First-principles data

Q: What does HSE06-D3(BJ)//r2SCAN+rVV10 give for the reaction O-H* + ZrCl4 → O-ZrCl3* + HCl on OH-terminated amorphous SiO2 (4.1 OH nm⁻²) (1.45 nm² supercell) (remark: not checked against measurements; one patch of a glass that a learned potential made; the slab has a lower form)?
A: The reaction energy (from the separated reactants to the adsorbed products) is -1.07 eV, the reaction energy (from the separated reactants to the separated products) is -0.65 eV and the desorption energy of the gaseous product is 0.43 eV.

Q: What does RPBE//rev-vdW-DF2 give for MoO(OH)I2* + H* -> MoOI2* + H2O* on Mo (321) (remark: this method puts whole depositions too far uphill; a bond is so stretched that an adsorbate may be little more than its pieces)?
A: The reaction energy (each species adsorbed separately) is 0.92 eV.